Calculated properties

Formula, Space group, System, Functional, Remark, Result
rutile MgF2, P42/mnm, "Mn-on-Mg substitution (MnMg), at the chemical-potential limit giving the lowest formation energy, Δμ(Mn) = 0 eV, Δμ(Mg) = -2.68 eV (elemental references)", r²SCAN with HSE06 band edges, not checked against measurements, formation energy E_f of the defect with charge +1 for a Fermi level at the top of the valence band -3.53 eV; formation energy E_f of the defect with charge 0 for a Fermi level at the top of the valence band 0.15 eV; formation energy E_f of the defect with charge -1 for a Fermi level at the top of the valence band 9.96 eV; defect formation energy E^f for a mid-gap Fermi level 0.15 eV
β-Si3N4(0001) with 6.0 NH2 and 6.0 NH per nm², -, "band of the C-C stretch of CH3 bonded to C (mixed with the rock of CH3 bonded to C; the 2nd highest in wavenumber of 3 such; 2 modes per cell) at the reacting site after the step N-H* + Mo(NtBu)2(NMe2)2 → N-Mo(NtBu)2(NMe2)* + HNMe2, 1.5 nm² cell", r²SCAN+rVV10, the product may have lower forms, mean length of the bonds involved in the stretch 1.534 Å; Cartesian IFC between the bonded atoms in the bond direction 15.8 eV/Å²; share of the assigned vibration in the band 46 %
quartz (SiO2), P3221, "vacancy–S complex (VSi–SO), charge -1, spin 1/2, about C1 symmetry, nucleus: S with 1 O at 1.63 Å and 1 Si at 2.26 Å, part of the defect and with the most spin", HSE06 hybrid DFT, this charge is never the stable one, quadrupole coupling constant (QCC) eQV_zz/h for sulfur-33 -44.9 MHz; asymmetry parameter of the electric-field-gradient (EFG) tensor 0.57; net spin within the atom's Voronoi cell 0.563 electrons; PAW-sphere s spin population of the atom 0.023 electrons; spin-up minus spin-down p occupation in the atom's PAW sphere 0.367 electrons; atomic d spin population ρd (PAW sphere) 0.009 electrons
bare monoclinic-phase HfO2 (001) substrate, -, "surface Hf atom (bonded to 6 O; 0.8 Å below the adsorbate-free surface's top heavy atom) beside intact adsorbed AlMe2Cl, 0.95 nm⁻² coverage", PBEsol ΔSCF on r²SCAN+rVV10 geometries, "its lab check passed, but had no case like this; the surface is metastable, as it has a lower form; its calibration, in a metal, may not carry over; a bond of the surface opens; less sure for a transition metal in a compound", binding energy Eb of the hafnium 4f7/2 level with respect to the vacuum level of the surface without adsorbates (calibrated to one measured line) 21.77 eV
wurtzite ZnO, P63mc, "Rh-on-Zn substitution (RhZn), charge 0, spin 3/2, about C3v symmetry, nucleus: O with 4 Zn at 1.97 to 1.99 Å, 3.21 Å from the atom with the most spin", PBEsol on HSE06 geometries, -, isotropic hyperfine parameter a for ¹⁷O -2.66 MHz; ¹⁷O anisotropic HFCC A_aniso (A∥ = A_iso + 2A_aniso) -0.55 MHz; ¹⁷O quadrupolar coupling constant CQ 0.20 MHz; net spin within the atom's Voronoi cell 0.011 electrons
ordered In0.5Al0.5P, P-4m2, "Sc-on-In substitution (ScIn), at the chemical-potential limit giving the lowest formation energy, Δμ(Sc) = -3.39 eV, Δμ(In) = -0.76 eV (elemental references)", r²SCAN with HSE06 band edges, the defect may not keep this charge in a larger cell; not checked against measurements, formation energy E_f of the defect with charge -1 for a Fermi level at the top of the valence band 3.91 eV; formation energy E_f of the defect with charge -2 for a Fermi level at the top of the valence band 6.68 eV
V_O defect in the interface region of a-La2O3 on a-SiO2, -, "d = 1.5 Å from interface 2 into a-La2O3, local coordination 4 × La", TASK, one site in one model; a metastable level in HSE06; a nearby site is lower; a lower state of another sort isn't counted; not converged with the cell's size; a lower structure may be missing; the same calculation in HSE06 missed its lab check, +2/0 trap level above the valence band edge of amorphous La2O3 3.22 eV
"the aqueous cleavage of the Si-Ge bond of SiH-Ge at a corner of a ten-atom cage cut from silicon and capped with H, as on a (111) face, with Si elsewhere (a cluster model of SiGe) by HF", -, "3 further explicit waters, etchant at 1 mol/L, associative path", PBE0-D3(BJ)/SMD//B3LYP-D4, "this method missed its lab check; rough, as its top isn't a saddle; ωB97M-V's barriers for Ge and SiGe are far above those from measured etch rates", "Gibbs free energy barrier at 25 °C (largest rise from the reactants or any preceding minimum) 119.8 kJ/mol; log₁₀(k_TST/s⁻¹) per bond (25 °C, [etchant] = 1 M) -8.2"
amorphous indium-zinc oxide (5:1 In:Zn), -, "In atom (with a share of the trapped electrons; neighbours O at 2.14, 2.25, 2.26 and 2.27 Å; nearest metal In at 3.03 Å; 3.35 Å from the defect) at interstitial H (charge -1; as a hydroxyl; nearest metals Zn at 2.5 Å, In at 2.6 Å, In at 2.6 Å, In at 2.7 Å and In at 3.1 Å)", HSE06 ΔSCF on r²SCAN geometries, "not checked against measurements; a learned potential made the glass; it may ionize in a larger cell; metals trap two of the electrons, and in HSE06 such forms are almost never as stable as charge +1; includes a lasting rearrangement of the glass; without the cell's charged background, about 0.2 eV higher per unit of positive charge", In 3d XPS binding energy shift vs. the mean over In atoms in the defect-free film -0.59 eV
amorphous gallium-zinc oxide (1:2 Ga:Zn), -, "Zn atom (bonded to 4 O; 3.71 Å from the defect) at an O vacancy holding two H (charge 0; as two H on metals; the missing O was bonded to 4 Zn; nearest metals Zn at 1.6 Å, Zn at 1.8 Å, Zn at 2.3 Å, Zn at 2.6 Å and Zn at 3.4 Å)", r2SCAN meta-GGA, not checked against measurements; a learned potential made the glass; with the core hole its sign may differ, "initial-state zinc 1s core-electron binding energy minus its mean value in the film without defects -0.05 eV; Zn 1s binding energy shift without final-state effects, relative to the same atom in the absence of the defect -0.04 eV"
amorphous gallium-zinc oxide (2:1 Ga:Zn), -, "Ga atom (bonded to 4 O at 1.81 to 1.87 Å) (the highest in coupling of 4 such), pristine, quenched model 6", HSE06 on r²SCAN geometries, such values missed their lab check; a learned potential made the glass, ⁷¹Ga QCC (C_Q) -13.8 MHz
AlMo3, Pm-3n, "C interstitial defect (C(i)), P_CH4 = P_H2 = 1 bar, solid solution only, compounds not considered", r²SCAN+rVV10 on rescaled r²SCAN geometries, not checked against measurements, "log₁₀ ceq (dissolved C atoms per host atom, T = 100 °C) -40.4; log₁₀ ceq (dissolved C atoms per host atom, T = 400 °C) -19.8; log₁₀ ceq (dissolved C atoms per host atom, T = 800 °C) -9.9"
monoclinic ZrO2, -, "Zn-on-Zr substitution (ZnZr), overall spin moment 1 μB when the defect charge is -1, 0 μB when it is -2", DD-r²SCAN, one charge is never the lowest (negative U); such values missed their lab check, "ΔE_rel at q = -1, initial geometry q = -2 1.13 eV; mean number of phonons emitted (Huang–Rhys factor) on relaxing in charge state -1 from the charge -2 geometry 31; ħΩ (charge -1, -1/-2 configuration coordinate) 31 meV; ΔE_rel at q = -2, initial geometry q = -1 1.50 eV; mean number of phonons emitted (Huang–Rhys factor) on relaxing in charge state -2 from the charge -1 geometry 39; ħΩ (charge -2, -1/-2 configuration coordinate) 34 meV"
additional C atom in a-Ir45Ta55, -, "one cell, ground-state site, nearest neighbors Ta at 2.16, 2.17, 2.17, 2.18, 2.21 and 2.22 Å, without ZPE correction", RPBE on rescaled r²SCAN geometries, not checked against measurements; a learned potential made the glass, "ΔE_sol per atom at the most stable site, referenced to diamond -1.69 eV"
BAs, F-43m, "stretched along [100] with all other stress components relaxed to a constant 4 GPa hydrostatic pressure, stress and strain in excess of their hydrostatic values", r2SCAN meta-GGA, -, B-As bond length (most elongated bond of this type) under a tensile strain of 12.5% 2.122 Å; B-As bond length (most elongated bond of this type) under a tensile strain of 15% 2.139 Å; B-As bond length (most elongated bond of this type) under a tensile strain of 17.5% 2.157 Å; B-As bond length (most elongated bond of this type) under a tensile strain of 20% 2.176 Å; B-As bond length (most elongated bond of this type) under a tensile strain of 22.5% 2.196 Å; B-As bond length (most elongated bond of this type) under a tensile strain of 25% 2.216 Å
MgO, Fm-3m, "F–B complex (FO–BMg), charge 0, atom: O with 1 B at 1.46 Å and 5 Mg at 2.06 to 2.33 Å, 1.5 Å from the defect", PBEsol ΔSCF on r²SCAN geometries, such values missed their lab check, O 1s core-level shift relative to the perfect crystal 1.20 eV